Computed values

We ran r2SCAN on an O atom (bonded to 2 Ga and 1 Zn; 2.81 Å from the defect) at an O vacancy holding one H (charge +1; as H on metal; the missing O was bonded to 2 Ga and 2 Zn; nearest metals Zn at 1.6 Å, Zn at 1.9 Å, Ga at 3.1 Å, Zn at 3.1 Å and Ga at 3.2 Å) in amorphous Ga-Zn oxide (Ga:Zn = 1:1) (remark: such values missed their lab check; a learned potential made the glass; includes a lasting rearrangement of the glass) and found that its quadrupole coupling C_Q of ¹⁷O is 6.03 MHz and its field-gradient asymmetry η is 0.61.

We ran r2SCAN+rVV10 on siloxane-bridged α-quartz SiO<sub>2</sub>(0001) with 3.5 HF/nm² adsorbed on the bare surface (simulation cell with a 1.44 nm² cross-section parallel to the surface) (remark: a rebuilt layer, which a real surface needn't reach) and found that its mean Bader charge before the modification (lifted surface O bonded to 1 H of the added atoms) is -1.67 e, its mean Bader charge after the modification (lifted surface O bonded to 1 H of the added atoms) is -1.43 e, its mean length of the intact back bonds to Si before the modification (lifted surface O bonded to 1 H of the added atoms) is 1.608 Å and its mean length of the intact back bonds to Si after the modification (lifted surface O bonded to 1 H of the added atoms) is 1.609 Å.

When a surface Ta atom (bonded to H and 5 N; 0.5 Å below the adsorbate-free surface's top heavy atom) beside reacted EtCOOH (split into C3H5O2 (on Ta) and H (on Ta)) on clean (100) facet of the cubic polymorph of TaN (distorted structure) (areal coverage of 0.65 per square nanometer) is calculated with RPBE ΔSCF on r2SCAN+rVV10 geometries (remark: its lab check passed, but had no case like this; the thin slab distorts; the surface is metastable, as it has a lower form; the slab is probably too thin, so it may be 0.4 eV off; other products may be lower), the core-level Ta 4f7/2 binding-energy shift (relative to the substrate's own line) is -0.26 eV.

When an adlayer of atomic C on Si-terminated Mo3Si(110) (1.35 nm² cell) is calculated with rev-vdW-DF2 (remark: the surface itself rearranges), the work function (11.1 per nm²) is 4.80 eV, the mean Bader charge per adsorbate (11.1 per nm²) is -1.72 e, the work function (12.6 per nm²) is 4.63 eV and the mean Bader charge per adsorbate (12.6 per nm²) is -1.74 e.

We ran r2SCAN with HSE06 band edges on Co on Ga's site in ZnInGaO4 [R3m] (remark: such peaks were too low in GaN; this method missed its lab check on levels) and found that its emission peak if radiative (electron capture at charge +1) is 0.78 eV.

We ran ωB97M-V without VV10//ωB97X-D3(BJ) on gaseous MoCp2(OH)2 (name: bis(cyclopentadienyl)dihydroxomolybdenum) and found that its dipole moment is 3.97 D.

When thermal ALD of RhAl on Al/Rh-terminated RhAl(110) from RhCp(CO)2, then AlI3, then H2 (doses: 10 Pa for 2 s then 100 Pa for 10 s then 100 Pa for 10 s, with 5 s purges) is calculated with a mean-field microkinetic model on r2SCAN+rVV10//rev-vdW-DF2 (worse than guessing on published processes) (remark: this model missed its lab check; the model has no sink for the precursor's carbon, so any that stays limits growth; self-limited growth, off the film's composition), the net Al growth per cycle (200 °C) is 2.5 atoms/nm² and the net Rh growth per cycle (200 °C) is 4.0 atoms/nm².

We ran r2SCAN on an O atom (bonded to 1 Ga and 2 Zn; 2.51 Å from the defect) at an O vacancy (charge +2; the missing O was bonded to 1 In and 3 Zn; nearest metals Zn at 2.2 Å, In at 2.4 Å, Zn at 2.8 Å, Ga at 3.0 Å and Zn at 3.0 Å) in amorphous In-Ga-Zn oxide (In:Ga:Zn = 1:3:6) (remark: such values missed their lab check; a learned potential made the glass) and found that its quadrupole coupling C_Q of ¹⁷O is 3.45 MHz and its field-gradient asymmetry η is 0.38.

We ran r2SCAN+rVV10 with its own Born charges and ε∞ on B-substituted rutile TiO<sub>2</sub> with interstitial hydrogen (8-f.u. supercell, 1 B_Ti, 1 H_i) (most stable of the configurations considered, sp. gr. P1, a ≤ b (ideal rutile axes), single domain at 0 K, cell fixed at its stress-free shape and volume) (remark: this method missed its lab check; the cell is polar, so this may be a frozen ferroelectric's response; undoped rutile TiO2 comes out much too soft) and found that its static permittivity along a is 72.1, its static permittivity along b is 82.0 and its static permittivity along c is 67.5.

When an O atom (bonded to 2 In and 1 Ga at 1.86 to 2.11 Å) in amorphous In-Ga oxide (In:Ga = 1:2) (defect-free, quenched sample 1) is calculated with HSE06 on r2SCAN geometries (remark: such values missed their lab check; a learned potential made the glass), the quadrupole coupling C_Q of ¹⁷O is 5.13 MHz.

When a parallel bilayer of MoS2 sliding from AbA BcB to AbA CaC stacking (at +2% biaxial strain, sites lettered from the bottom, anions in capitals) is calculated with optB86b-vdW (remark: not checked against measurements; sensitive to the choice of valence shells), the energy of a shear domain wall (Frenkel-Kontorova model) is 0.907 eV/nm, the energy of a tensile domain wall (Frenkel-Kontorova model) is 1.472 eV/nm and the width of a tensile domain wall (Frenkel-Kontorova model) is 5.91 nm.

When the P interstitial in 3R-InSe is calculated with r2SCAN+rVV10, the Bader charge of the P atom (defect charge +1) is -0.55 e, the Bader charge of the P atom (defect charge 0) is -0.84 e and the Bader charge of the P atom (defect charge -1) is -1.08 e.